Calculated properties

Compound & Space group & System & experiment & Functional & Calculated band gap [eV] \\
\hline
ilmenite CdSnO3 & R-3 & -1% uniaxial strain along [11-20] & unstrained CdSnO3 (ilmenite, R-3): band gap = 3.07 eV & DFT-HSE06 & 2.85 \\
epsilon-titanium monoxide & - & - & - & HSE03 & 0.00 \\